{"compound": "second transition state in the aqueous cleavage of the Hf-N bond of HfF3-NHHf(OH)3 (a cluster model of the oxidised surface of a nitride of Hf) by HF2⁻", "system": "3 further explicit waters, etchant at 1 mol/L, a path on which the metal first binds the new group; at this point: Hf-F forms and H transfer", "method": "ωB97M-V/SMD//B3LYP-D4", "Wiberg bond index (WBI) for the Hf-N bond to the departing group": 0.49, "intrinsic atomic orbital partial charge on the central hafnium atom [e]": 1.85, "net atomic charge of the leaving N from IAO population analysis [e]": -1.00, "Wiberg bond order of the Hf–F bond being formed": 0.09}